Task: estimate the r2SCAN result for MgNb2S4 (Pnnm).
Answer: electron density of states mass 1.9 m_e, effective density of conduction states at 300 K 6.7e+19 per cm³, distance to the next conduction band 0.00 eV, hole mass 0.55 m_e, hole density of states mass 0.54 m_e and effective density of valence states at 300 K 1e+19 per cm³

Q: What does r²SCAN+rVV10 give for C15H13N3O4 (P2_1)?
A: The hole mass (along b) is 4.9 m_e and the hole mass (at 24° from [101]) is 48 m_e.

Q: What does r²SCAN+rVV10 give for CeS4Sr2 (Pbam)?
A: The mean Bader basin volume (Sr) is 19.1 Å³, the mean Bader basin volume (Ce) is 18.6 Å³ and the mean Bader basin volume (S) is 32.4 Å³.

Task: estimate the r2SCAN result for FeGa2Al6 (P-62m).
Answer: energy of formation -0.05 eV/atom